Simulation summary

When interstitial Rh in diamond cubic Si (Fd-3m) (charge 0, spin 1/2, about C2v symmetry, nucleus: Si with 4 Si at 2.36 Å, 6.05 Å from the atom with the most spin, mean of 4 alike) is calculated with hybrid DFT (HSE06) (remark: sensitive to the k-mesh; the isotropic part lacks core polarization), the ²⁹Si HFC A_xx (principal value of smallest magnitude) is -1.98 MHz, the intermediate-magnitude principal value of the ²⁹Si hyperfine tensor is -2.09 MHz and the ²⁹Si principal hyperfine coupling constant of largest magnitude is -4.18 MHz. When the point defect Fe_Si in 4H-SiC (P6_3mc, no. 186) (4H polytype, charge -1, spin 5/2, on the hexagonal site of Si, about C3v symmetry, nucleus: Si with 4 C at 1.84 to 1.90 Å, 3.08 Å from the atom with the most spin, mean of 6 alike) is calculated with hybrid DFT (HSE06) (remark: the isotropic part lacks core polarization), the ²⁹Si HFC A_xx (principal value of smallest magnitude) is -3.02 MHz, the intermediate-magnitude principal value of the ²⁹Si hyperfine tensor is -3.34 MHz and the ²⁹Si principal hyperfine coupling constant of largest magnitude is -4.97 MHz. When the (Al_Si–Ge_Si) defect complex in alpha-quartz SiO2 (P3_221, no. 154) (charge 0, spin 1/2, about C1 symmetry, nucleus: Si with 4 O at 1.60 to 1.62 Å, 3.89 Å from the atom with the most spin) is calculated with hybrid DFT (HSE06) (remark: HSE06, which gave the structure, may spread the hole too far; the isotropic part lacks core polarization), the ²⁹Si HFC A_xx (principal value of smallest magnitude) is 5.96 MHz, the intermediate-magnitude principal value of the ²⁹Si hyperfine tensor is 7.86 MHz and the ²⁹Si principal hyperfine coupling constant of largest magnitude is 8.12 MHz. We ran hybrid DFT (HSE06) on a vacancy of O in Si2N2O (Cmc21) (charge -1, spin 1/2, about C1 symmetry, nucleus: Si with 1 O at 1.64 Å and 3 N at 1.72 to 1.74 Å, 3.18 Å from the atom with the most spin) (remark: the isotropic part lacks core polarization) and found that its ²⁹Si HFC A_xx (principal value of smallest magnitude) is -58.3 MHz, its intermediate-magnitude principal value of the ²⁹Si hyperfine tensor is -58.4 MHz and its ²⁹Si principal hyperfine coupling constant of largest magnitude is -64.9 MHz.